Simulation summary

formula  space group  case  method  remark  result  experiment
WNbCN  P3m1, No. 156  under biaxial strain of +1.5% in the (0001) plane  DFT (PBE)  -  DOS near EF (about ±0.2 eV) 0.156 states/eV per atom; mean carrier speed at the Fermi energy 3.152 10⁵ m/s; energy relative to the unstrained structure 11.36 meV/atom; avg. in-plane stress (+ = tension) 11.01 GPa  -
lanthanum indium silicide La₃InSi  Pm3̄m, No. 221  -  DFT (PBE)  -  lowest Γ-point phonon frequency excluding acoustic modes (imaginary reported as negative) 14.66 cm^-1  -
zinc tin oxide ZnSnO₃  R32, No. 155  under 7.5 GPa pressure  LDA+U  -  conduction-band effective mass 0.22 m0  -
Zr₂HfSiO₈  P4̄m2, No. 115  -  HSE06@PBE  -  computed VBM–CBM gap 3.16 eV  -
ordered Mg₀.₂₅Cd₀.₂₅Zn₀.₅O  P1, No. 1  P1 configuration, 60% heteroatomic pairs  DFT (PBE)  -  total-energy difference E − E(ordered Cm) -10.69 meV/atom  -
LuIn₃ intermetallic  Pm3̄m, No. 221  in the LaIn₃ lattice  PET-OMAD-S (machine-learned potential)  -  longitudinal sound velocity vl (polycrystalline) 2.514 km/s; transverse acoustic velocity vT in polycrystalline form 1.233 km/s; Debye characteristic temperature from elastic data 139.2 K  unstrained LuIn3 (AuCu3 type, Pm-3m): Debye temperature = 151 K (single crystal, Bloch-Grüneisen fit to resistivity)
Ni3Pb2  R-3m  -  DFT (PBEsol)  -  average volume per atom 16.3 Å³/atom  -
Hf₃CN₂  P3̄m1, No. 164  -  DFT (PBE)  -  unit-cell edge length a 3.248 Å; lattice parameter c 7.935 Å; calculated density 13.19 g/cm3; nearest-neighbor distance averaged over all atoms 2.276 Å; shortest N–X distance (X in the first shell) 2.270 Å; longest N bond length in the first coordination shell 2.333 Å  -
Al3B2P2As3  R3m  -1% biaxial strain in the (11-20) plane  DFT (PBE)  doubtful  conduction-band effective mass 0.40 m0  -
CoPt₂Ni intermetallic  P3m1, No. 156  under biaxial strain of -1.5% in the (0001) plane  DFT-LDA  -  DOS near EF (about ±0.2 eV) 1.191 states/eV per atom; mean carrier speed at the Fermi energy 3.237 10⁵ m/s; spin polarization near the Fermi level -65.38 %; largest single-site spin moment (m_max) 1.883 μ_B  -
hcp Ca  P6₃/mmc, No. 194  relaxed from hcp  DFT (PBE)  -  ρλ product along [001] 13.51 10⁻¹⁶ Ω m²  -
gadolinium yttrium molybdenum boride GdY₂MoB₇  Cmcm, No. 63  -  PBE+U  -  net spin moment 0.66 Bohr magnetons per atom  -
MoSSe  -  sheet  DFT (PBEsol)  -  unit-cell edge length a 3.203 Å; cell length b 5.540 Å; nearest-neighbor distance averaged over all atoms 2.430 Å; thickness t measured between outermost atomic centres 3.363 Å  -
Mg₂Ge₂N₃Cl₃  R3, No. 146  -  PET-OMAD-S (machine-learned potential)  -  average volume per atom 15.1 Å³/atom  -
ordered YSc₀.₅In₀.₅N₂  R3m, No. 160  -  DFT (PBEsol)  -  unit-cell edge length a 3.352 Å; lattice parameter c 32.23 Å; calculated density 6.252 g/cm3; nearest-neighbor distance averaged over all atoms 2.334 Å  -
RuRhAl2  P4/mmm  -  DFT (PBEsol)  -  unit-cell edge length a 4.194 Å; lattice parameter c 2.983 Å; calculated density 8.164 g/cm3; nearest-neighbor distance averaged over all atoms 2.573 Å  -